Al (space group Fm-3m), interstitial B, most stable site, B next to 6 Al, B taken from B2H6 with release of H2 by PBEsol on rescaled r2SCAN geometries (remark: the same calculation in r2SCAN missed its lab check on heats of solution) → solution energy (without zero-point energy) 1.56 eV, solution energy (with zero-point energy from r2SCAN) 1.24 eV
Ru interstitial in a-Zr2Al2O7, total charge +4, EF halfway between the band edges, sample mean over cells with the metal at each cell's lowest-energy site by DD-PBE0 on r2SCAN geometries (remark: not checked against measurements; a learned potential made the glass) → solution energy (against a free Ru atom) -2.35 eV
cubic Al-Sc compound Al3Sc (space group Pm-3m, No. 221), lanthanum on the aluminum site, chemical-potential range limited by precipitation of the pure elements or by vacancies forming spontaneously, without other compounds as competing phases by PBEsol on r2SCAN geometries (remark: not checked against measurements) → solution energy (Al-rich, La from bulk La) 2.86 eV, solution energy (Sc-rich, La from bulk La) 2.23 eV
cubic Rh-Al compound RhAl (space group Pm-3m, No. 221), chlorine trapped by the rhodium vacancy, 8 Al and 5 Rh around the Cl atom, energy to form the vacancy counted, Cl2 gas as the Cl source, removed Rh placed in a pure Rh reservoir by PBEsol on rescaled r2SCAN geometries (remark: not checked against measurements) → solution energy (without zero-point energy) 4.21 eV, solution energy (with zero-point energy from r2SCAN) 4.22 eV
Ti5Si3 (space group P63/mcm), interstitial Al by RPBE on r2SCAN geometries (remark: not checked against measurements; it pushes an atom of Si off its site) → solution energy (against bulk Al) 0.84 eV
Cu interstitial in a-SiO2, total charge +1, EF halfway between the band edges, sample mean over cells with the metal at each cell's lowest-energy site by PBEsol on r2SCAN geometries (remark: not checked against measurements; a learned potential made the glass) → solution energy (against bulk Cu) 2.17 eV, solution energy (against a free Cu atom) -1.90 eV
Si22C22O33H66 supercell representing low-k OSG (SiCOH) with one terminal methyl per Si, one He atom, lowest-energy solute site in one amorphous cell, centred 2.59 Å from the nearest atom of the solute-free host, minimum solute–host separation r(He–H) = 2.67 Å by r2SCAN on r2SCAN+rVV10 geometries (remark: not checked against measurements; the glass is a bond-switching model) → solution energy (from the free gas, negative if bound) 0.01 eV
single Na interstitial in bond-switching amorphous SiO2 of ordinary density, q = 0, average of the lowest-energy sites of the cells by DD-PBE0 on r2SCAN geometries (remark: not checked against measurements; the glass is a bond-switching model; charge or spin leaves the guest in some cells) → solution energy (against a free Na atom) 0.37 eV
extra zinc atom in organosilicate glass (SiCOH) with one methyl group per three Si, q = 0, average of the lowest-energy sites of the cells by DD-PBE0 on r2SCAN geometries (remark: not checked against measurements; the glass is a bond-switching model) → solution energy (against a free Zn atom) 0.08 eV
tetragonal Ti2N (titanium nitride) (space group P42/mnm, No. 136), copper on the nitrogen site by RPBE on r2SCAN geometries (remark: not checked against measurements) → solution energy (against bulk Cu and N2) 6.40 eV
PSG with a cation fraction P/(P + Si) of 1/9 (model Si32P4O74), one Kr atom, lowest-energy solute site in one amorphous cell, centred 3.26 Å from the nearest atom of the solute-free host, minimum solute–host separation r(Kr–O) = 3.29 Å by rev-vdW-DF2 on r2SCAN+rVV10 geometries (remark: not checked against measurements; the glass is a bond-switching model) → solution energy (from the free gas, negative if bound) -0.30 eV
trigonal Ta2N (tantalum nitride) (space group P-31m, No. 162), oxygen trapped by the nitrogen vacancy, the lowest of the inequivalent N sites, O next to 6 Ta, including the vacancy's formation, O taken from H2O with release of H2, removed N referred to the pure element by r2SCAN+rVV10 on rescaled r2SCAN geometries (remark: not checked against measurements) → solution energy (without zero-point energy) 2.20 eV, solution energy (with zero-point energy from r2SCAN) 1.97 eV